Crystal & Case & Method & Remark & Infrared intensity I⊥ (per cell, field perpendicular to the surface plane) [km/mol] \\
\hline
Q³ α-cristobalite SiO2(101) surface (4.9 SiOH nm⁻²) & band of the bend of OH bonded to Hf (mixed with the Hf-O stretch of OH bonded to Hf; torsion of OH bonded to Si; the lower in wavenumber of 2 such; one mode per cell) at the reacting site before the step O-HfCl(OH)2* + H2O → O-Hf(OH)3* + HCl (earlier: HfCl4 binds at O-H and loses Cl as HCl, then H2O replaces the grafted group's Cl with OH, releasing HCl (twice)), 1.6 nm² per periodic cell & rev-vdW-DF2 & not checked against measurements & 7.5 \\